CH$_{3}$N* → CH$_{3}$* + N* on the Si-terminated tetragonal WSi$_{2}$(112) surface by RPBE//rev-vdW-DF2 (remark: not checked against measurements) -> ΔE$_{r}$ (each adsorbed species calculated separately) -0.97 eV
amorphous InGaZnO4 of low density (5.53 g/cm³), O atom (bonded to 3 Ga; 2.73 Å from the defect) at an O vacancy holding two H (charge +2; as one H on metal and a hydroxyl; the missing O was bonded to 1 In and 2 Ga; nearest metals Ga at 1.7 Å, In at 2.2 Å, Ga at 2.5 Å, Zn at 3.0 Å and Ga at 3.5 Å) by r2SCAN (remark: such values missed their lab check; a learned potential made the glass) -> C_Q(¹⁷O) 4.86 MHz, electric field gradient asymmetry parameter 0.16
elementary step CH$_{3}$C(CH$_{2}$)CH$_{3}$* + * → CH$_{3}$C(CH$_{2}$)CH$_{2}$* + H* on Mo(111) by harmonic transition-state theory on optB88-vdW//rev-vdW-DF2 (remark: the same calculation in rev-vdW-DF2 missed its lab check on barriers) -> decadic logarithm of the forward rate coefficient in s⁻¹ at 200 °C 11.4, decadic logarithm of the forward rate coefficient in s⁻¹ at 300 °C 11.7, decadic logarithm of the forward rate coefficient in s⁻¹ at 400 °C 11.9, log10 of the reverse rate coefficient in s⁻¹ per surface site at 300 °C, for unit coverages of the reacting species 6.8, log10 of the probability of reaction per surface impingement from the gas at 300 °C 0.0
copper (Fm$\bar{3}$m), cleavage through a sheet of Ru on Cu sites in the (111) plane, Ru areal density 4.52 nm⁻², i.e. 1 per 4 in-plane primitive cells, uncharged cell, interlayer spacing 2.06 Å at the cut by r2SCAN -> traction at a rigid opening displacement of 0.25 Å 21.0 GPa, traction at a rigid opening displacement of 0.45 Å 24.8 GPa, traction at a rigid opening displacement of 0.65 Å 23.0 GPa, traction at a rigid opening displacement of 0.9 Å 19.1 GPa, traction at a rigid opening displacement of 1.4 Å 11.1 GPa, traction at a rigid opening displacement of 2.2 Å 4.01 GPa
solid Hf(C16H34N2O2)(OiPr)2 (C16H34N2O2 has SMILES CN(CCN(C)CC([O-])C(C)(C)C)CC([O-])C(C)(C)C), molecular crystal, space group P$\bar{1}$, Z = 2 in the primitive cell, hypothetical structure based on the Ti analogue by r2SCAN-D4//rev-vdW-DF2 (remark: the same calculation in rev-vdW-DF2 missed its lab check on differences between like compounds) -> sublimation energy excluding zero-point and thermal contributions 121.3 kJ/mol, heat of sublimation at 298 K (approximated as static energy − 2RT) 116.3 kJ/mol, D4 London dispersion contribution to the sublimation energy (no vibrations) 87.0 kJ/mol
wurtzite aluminum nitride, N-site As, 1 × 10^20 defects per cm^3, each with charge +2 and 2 unpaired electrons, no phonon scattering by free carriers by HSE06 (partly with r2SCAN force constants) + T-matrix and Boltzmann transport (remark: the same calculation in r2SCAN missed its lab check on dopants that give free carriers; the defect's scattering is probably a little low; leaves out scattering by the defect's spin or reorientation; rough, as its electronic state depends on the k-points) -> average inverse relaxation time for phonon-defect scattering at 2 THz 22 ns⁻¹, average inverse relaxation time for phonon-defect scattering at 3 THz 320 ns⁻¹, average inverse relaxation time for phonon-defect scattering at 4 THz 400 ns⁻¹, average inverse relaxation time for phonon-defect scattering at 6 THz 160 ns⁻¹, average inverse relaxation time for phonon-defect scattering at 8 THz 180 ns⁻¹, average inverse relaxation time for phonon-defect scattering at 12 THz 190 ns⁻¹
Si$_{0.5}$Ge$_{0.5}$(100) surface with OH bound to the Si atom and H to the Ge atom of each dimer, on alternating sides of the row by HSE06 ΔSCF on r2SCAN+rVV10 geometries (remark: one random arrangement of the alloy) -> Si 2p3/2 core ionization energy at an interior site around 6 Å deep (from the vacuum level, calibrated to one experimental peak) 103.74 eV
(001)-oriented Si with an otherwise H-saturated 2×1 surface reconstruction, reaction Si2Cl6(g) → Si2Cl5* + Cl* (dissociative adsorption) at the two atoms of one dimer (bare Si and bare Si), cell area 2.36 nm² by r2SCAN+rVV10 (remark: this method missed its lab check on barriers) -> E(TS) − E(adsorbed reactants) 0.21 eV, transition-state energy relative to the separated reactants -0.29 eV, activation energy of the backward reaction 2.47 eV, overall energy barrier (largest rise from any state to a subsequent one) 0.21 eV
C11b MoSi$_{2}$ (112)[1$\bar{1}$0] symmetric tilt GB with Ag on Si sites, solute concentration per unit boundary area: 1.22 nm⁻² by LAK + Landauer transport (remark: the same calculation in r2SCAN missed its lab check on pure metals' clean boundaries; may not be converged; sensitive to the cell, as the crystal has few channels) -> solute-induced increase in specific grain boundary resistance 1.9 fΩ m², specific resistance (resistance × area) 18.3 fΩ m², electron reflection coefficient R (mean) 68.1 %, area-normalised Landauer conductance, G/A 0.03717 ×10¹⁵ S/m²
hydrogenated amorphous silicon, with 10% H (modelled as H12Si108), reaction Si-Si + HF → Si-F + H-Si of one molecule with one Si-Si bond, at one 2.45 Å bond picked for a low transition state, with the attacked Si bonded to 4 Si, and the leaving Si to 4 Si at angles of 102°, 114° and 118° to the bond by r2SCAN on r2SCAN+rVV10 geometries (remark: the same calculation in r2SCAN+rVV10 missed its lab check on reaction energies; a learned potential made the glass; some cells of the glass have a lower form) -> net reaction energy E$_{rxn}$ (reference: molecule in vacuum and empty glass matrix, negative values favorable) -0.72 eV
ruthenium metal (P6$_{3}$/mmc), O trapped at a vacancy, O coordination: 3 Ru, incl. E$_{f}$(vacancy), O source: O$_{2}$ gas by PBEsol on rescaled r2SCAN geometries (remark: not checked against measurements) -> heat of solution without zero-point correction 1.54 eV, heat of solution with the ZPE correction calculated in r2SCAN 1.57 eV
CHNH$_{2}$ on the γ-TiAl(110) surface terminated by Al by r2SCAN+rVV10//rev-vdW-DF2 (remark: the same calculation in rev-vdW-DF2 missed its lab check; the slab's lower magnetic state isn't used) -> formation energy (gas-phase references: CH$_{4}$, NH$_{3}$, H$_{2}$) 1.15 eV
the aqueous cleavage of the Si-N bond of Si(OH)3-N(SiH3)2 (a cluster model of silicon nitride) by water (helped by H2PO4⁻), 3 further explicit waters, etchant at 1 mol/L, associative path by PBE0-D3(BJ)/SMD//B3LYP-D4 (remark: this method missed its lab check; the change with temperature is unreliable; ωB97M-V's Si-N barriers are far below those from measured etch rates) -> log10 k (Eyring, per bond, k in s⁻¹, 80 °C, 1 M etchant) -0.9, log10 k (Eyring, per bond, k in s⁻¹, 160 °C, 1 M etchant) -0.3
NaTaO$_{3}$ perovskite, space group 62 (Pnma), zero-stress equilibrium geometry by r2SCAN+rVV10 (remark: not checked against measurements) -> effective coordination number of Ta 6, maximum displacement of tantalum atoms from their ideal sites 0.00 angstrom, maximum displacement of oxygen atoms from their ideal sites 0.43 angstrom
TS2 (Si(OSiH$_{3}$)F$_{2}$-OSiH$_{3}$ + HF, Si–O cleavage, SiO$_{2}$ cluster model, aq.), 2 further explicit waters, etchant at 1 mol/L, associative path; at this point: H transfer by B3LYP-D4/C-PCM -> Si-O bond distance (bond to the leaving group) 1.813 angstrom, unsigned wavenumber of the imaginary mode 542 cm^-1
an O vacancy in amorphous Ga-Zn oxide (Ga:Zn = 1:2), 156-atom sample no. 1 by r2SCAN (remark: a learned potential made the glass; not checked against measurements) -> migration energy for long-range transport measured from the global-minimum site, charge state +2 1.42 eV
the gas-phase ion-pair formation e⁻ + AlCl3(NCMe) → AlCl3⁻ + MeCN⁺ + e⁻, NCMe: acetonitrile by r2SCAN-D4//ωB97X-D3(BJ) (remark: not checked against measurements) -> minimum energy thermochemically required for the reaction at 0 K 11.48 eV
HfO$_{2}$/SiO$_{2}$ on strained Si$_{0.75}$Ge$_{0.25}$(001) with the in-plane lattice constant of Si, Si dangling bond (backed by two Ge and one O) (charge 0; spin moment 1 μB; 0.4 Å into the Si0.75Ge0.25 from the Si0.75Ge0.25/SiO2 interface at the channel's lower face; nearest its centre are Si at 0.0 Å, O at 1.6 Å and Ge at 2.4 Å) in a stack by PBEsol on HSE06 geometries (remark: atoms' shifts narrowly missed their lab check; one small model of the interface; the alloy is an ordered stand-in) -> initial-state Si 2p BE with the defect minus that without it, for one atom 0.0 Å from the defect center 0.06 eV, initial-state O 1s BE with the defect minus that without it, for one atom 1.6 Å from the defect center 0.07 eV, mean initial-state Ge 2p core-level shift (CLS) in binding energy due to the defect for 2 atoms at 2.4 Å from its centre 0.01 eV, initial-state Si 2p BE with the defect minus that without it, for one atom 3.1 Å from the defect center 0.01 eV, initial-state Si 2p BE with the defect minus that without it, for one atom 3.7 Å from the defect center 0.01 eV, mean initial-state Si 2p core-level shift (CLS) in binding energy due to the defect for 2 atoms at 3.9 Å from its centre 0.00 eV
surface dissociation step NH$_{2}$CH$_{2}$CH$_{2}$N* + * → NHCH$_{2}$CH$_{2}$N* + H* on Al/Ni-terminated NiAl(110) by rev-vdW-DF2 (remark: not checked against measurements) -> ΔE$_{r}$ (each adsorbed species calculated separately) 0.08 eV
4H-silicon carbide (P6$_{3}$mc), Si-site P paired with a Si vacancy, most stable configuration on the diffusion path by r2SCAN (remark: a rival form or path lies close; not checked against measurements) -> lowest principal elastic dipole moment at charge +1 and E$_{F}$ = E$_{v}$ (positive sign: defect expands the lattice) -32.8 eV, middle eigenvalue of the elastic dipole tensor, charge state +1, E$_{F}$ at the valence band maximum (positive for lattice expansion) -4.6 eV, most positive principal value of the elastic dipole tensor for charge state +1, Fermi level pinned at the VBM (positive for an expansive defect) -1.8 eV
HfO$_{2}$/SiO$_{2}$ on strained Si$_{0.5}$Ge$_{0.5}$(001) with the in-plane lattice constant of Si, mean line of the regular Si atoms inside the amorphous SiO2 on the channel's upper face in a stack by PBEsol ΔSCF on HSE06 geometries (remark: one small model of the interface; the alloy is an ordered stand-in; the frozen core made Si's shifts 12% too large in test molecules; includes this model's interface dipole) -> Si 2p core-level shift with respect to the mean binding energy in the Si$_{0.5}$Ge$_{0.5}$ interior 3.40 eV
anatase polymorph of TiO$_{2}$ with 1 Ga and 1 V incorporated substitutionally at Ti sites for every 8 formula units, lowest in energy of the arrangements tried, cell shape and volume relaxed by r2SCAN+rVV10 (remark: this method missed its lab check; these methods wrongly put other TiO2 phases below rutile) -> ΔE$_{tot}$ w.r.t. the rutile-type phase 37.1 meV per formula unit
an isolated pair of neutral He and Ti atoms, lowest electronic state found, head-on collision, by centre-of-mass energy by scalar-relativistic Hartree-Fock (remark: not checked against measurements) -> r$_{min}$ at 1 eV 1.918 angstrom, r$_{min}$ at 3 eV 1.436 angstrom, r$_{min}$ at 10 eV 1.111 angstrom, r$_{min}$ at 30 eV 0.832 angstrom, r$_{min}$ at 100 eV 0.551 angstrom, r$_{min}$ at 300 eV 0.3676 angstrom
non-crystalline SiO$_{2}$ with 4.1 surface OH groups per square nanometer, reaction O-H* + Ru(dmpd)2 → O-Ru(dmpd)* + Hdmpd (Ru(dmpd)2 = bis(2,4-dimethylpentadienyl)ruthenium) at a full inhibitor layer of (dimethylamino)trimethylsilane (bound by SiMe3(NMe2) + H* → SiC3H9* + C2H7N; 2.8 per nm²), 1.45 nm² slab cell, gas phase at 10 Pa by transition-state theory on ωB97M-V//r2SCAN+rVV10 (remark: not checked against measurements; from a constrained structure, not a true saddle; one patch of a glass that a learned potential made; the final products' energy is unknown; the slab has a lower form; with estimated vibrations) -> log10 of the site-normalised net rate (s⁻¹) at 150 °C, parallel reactions not considered -31.1, log10 of the site-normalised net rate (s⁻¹) at 250 °C, parallel reactions not considered -25.5, log10 of the site-normalised net rate (s⁻¹) at 350 °C, parallel reactions not considered -21.6